{"compound": "3C-SiC", "space_group": "F-43m, no. 216", "system": "Si-site W, 3C polytype, charge +1, spin 1/2, about D2d symmetry, nucleus: Si with 4 C at 1.88 to 1.89 Å, 5.34 Å from the atom with the most spin, mean of 8 alike", "method": "HSE", "remark": "the isotropic part lacks core polarization", "principal ²⁹Si hyperfine value (smallest in size) [MHz]": -1.61, "principal ²⁹Si hyperfine value (middle in size) [MHz]": -1.67, "principal ²⁹Si hyperfine value (largest in size) [MHz]": -1.96}
{"compound": "zincblende SiGe", "system": "Si-site Co, an ordered alloy, charge -1, spin 1, about Cs symmetry, nucleus: Si with 4 Ge at 2.41 to 2.42 Å, 3.9 Å from the atom with the most spin, mean of 2 alike", "method": "HSE", "remark": "rough, as it's sensitive to the k-mesh; the isotropic part lacks core polarization", "principal ²⁹Si hyperfine value (smallest in size) [MHz]": -2.18, "principal ²⁹Si hyperfine value (middle in size) [MHz]": -4.60, "principal ²⁹Si hyperfine value (largest in size) [MHz]": -5.66}
{"compound": "zircon-type HfSiO4", "system": "Hf-site Bi, charge 0, spin 1/2, about D2d symmetry, nucleus: Si with 4 O at 1.62 to 1.63 Å, 3.67 Å from the atom with the most spin, mean of 4 alike", "method": "HSE", "remark": "the isotropic part lacks core polarization", "principal ²⁹Si hyperfine value (smallest in size) [MHz]": -4.84, "principal ²⁹Si hyperfine value (middle in size) [MHz]": -4.87, "principal ²⁹Si hyperfine value (largest in size) [MHz]": -9.09}
{"compound": "Si", "system": "Pt–Se complex (Pt_{Si}–Se_{Si}), charge +1, spin 1/2, about C1 symmetry, nucleus: Si with 4 Si at 2.35 to 2.36 Å, 5.93 Å from the atom with the most spin", "method": "HSE", "remark": "sensitive to the k-mesh; the isotropic part lacks core polarization", "principal ²⁹Si hyperfine value (smallest in size) [MHz]": -23.1, "principal ²⁹Si hyperfine value (middle in size) [MHz]": -23.7, "principal ²⁹Si hyperfine value (largest in size) [MHz]": -37.2}
{"compound": "β-Si3N4", "system": "Si-site Tc, charge -2, spin 1/2, about C1 symmetry, nucleus: Si with 4 N at 1.65 to 1.78 Å, 2.6 Å from the atom with the most spin", "method": "HSE", "remark": "the isotropic part lacks core polarization", "principal ²⁹Si hyperfine value (smallest in size) [MHz]": -4.16, "principal ²⁹Si hyperfine value (middle in size) [MHz]": -5.35, "principal ²⁹Si hyperfine value (largest in size) [MHz]": -8.28}
{"compound": "wurtzite GaN", "space_group": "P63mc", "system": "Ca on Ga's site next to Si on Ga's site, charge +1, spin 1/2, about C1 symmetry, nucleus: Si with 4 N at 1.73 to 1.80 Å, part of the defect, 5.36 Å from the atom with the most spin", "method": "HSE", "remark": "the isotropic part lacks core polarization", "principal ²⁹Si hyperfine value (smallest in size) [MHz]": -0.04, "principal ²⁹Si hyperfine value (middle in size) [MHz]": 0.28, "principal ²⁹Si hyperfine value (largest in size) [MHz]": 0.30}
{"compound": "low quartz (SiO2)", "system": "Zr–Cu complex (Zr_{Si}–Cu_{i}), charge +2, spin 1/2, about C1 symmetry, nucleus: Si with 4 O at 1.59 to 1.66 Å, 2.82 Å from the atom with the most spin", "method": "HSE", "remark": "the isotropic part lacks core polarization", "principal ²⁹Si hyperfine value (smallest in size) [MHz]": 1.69, "principal ²⁹Si hyperfine value (middle in size) [MHz]": 2.67, "principal ²⁹Si hyperfine value (largest in size) [MHz]": 3.63}